DFT results

Q: What does PBEsol give for the (110) surface plane of Mo4W5Ta [P4/mmm, No. 123] (slab thickness = 6.7 Å)?
A: The surface energy is 3.44 J/m2.

Q: What does PET-OMat-S (machine-learned potential) give for the (110) surface plane of Ru4NbY3 [P4/mmm, No. 123] (slab thickness = 6.9 Å)?
A: The surface energy is 1.57 J/m2.

Task: estimate the MACE-MPA-0 (machine-learned potential) result for the (10-10) surface of Y2Fe3Al [P63/mmc] (8.9 Å film).
Answer: surface energy 1.18 J/m2

Q: What does PBEsol give for the (10-10) surface plane of Nb6CN2 [P-31m, No. 162] (slab thickness = 18.4 Å)?
A: The surface energy is 2.99 J/m2.

Q: What does vdW-DF2 give for the (100) surface plane of AgLaOSe [P4/nmm, No. 129] (slab thickness = 6.1 Å)?
A: The surface energy is 0.84 J/m2.

Q: What does HSE06 give for the (10-10) surface plane of Co4WTa [P63mc, No. 186] (slab thickness = 12.1 Å) (remark: doubtful: it includes the strain energy of another functional's geometry)?
A: The surface energy is 3.06 J/m2.

Q: What does PBEsol give for the (010) surface of GaAl2AsSb2 [Cm] (8.5 Å film)?
A: The surface energy is 0.63 J/m2.

Q: What does MACE-MPA-0 (machine-learned potential) give for the (001) surface of HfPt2Cu [Pmmn] (9.6 Å film)?
A: The surface energy is 1.28 J/m2.

Q: What does PBEsol give for the (100) surface of YB2C [Pbam] (13.4 Å film)?
A: The surface energy is 2.60 J/m2.

Task: estimate the HSE06 result for the (010) surface plane of ordered MoSi0.5Ge1.5 [Cm, No. 8] (slab thickness = 4.9 Å) (remark: doubtful: it includes the strain energy of another functional's geometry).
Answer: surface energy 2.17 J/m2

Task: estimate the PBEsol result for the (0001) surface plane of Zn3Ca2Sr2 [R-3m, No. 166] (slab thickness = 8.8 Å).
Answer: surface energy 0.31 J/m2

Q: What does MACE-MPA-0 (machine-learned potential) give for the (11-20) surface plane of Ir3Mn [P-6m2, No. 187] (slab thickness = 8.0 Å)?
A: The surface energy is 2.63 J/m2.

Task: estimate the HISS result for the (10-11) surface of CaMg2P2O8 [P-3] (3.8 Å film) (remark: doubtful: it includes the strain energy of another functional's geometry).
Answer: surface energy 0.56 J/m2

Q: What does r2SCAN give for the (110) surface plane of AgYCa2 [P4mm, No. 99] (slab thickness = 7.7 Å)?
A: The surface energy is 0.67 J/m2.

Task: estimate the r2SCAN+D3(BJ)-ATM result for the (001) surface of tetragonal Na3SbS4 [P-421c] (10.8 Å film).
Answer: surface energy 0.38 J/m2

Q: What does PET-OMat-S (machine-learned potential) give for the (100) surface plane of SnCuCa [P4/nmm, No. 129] (slab thickness = 4.4 Å)?
A: The surface energy is 0.73 J/m2.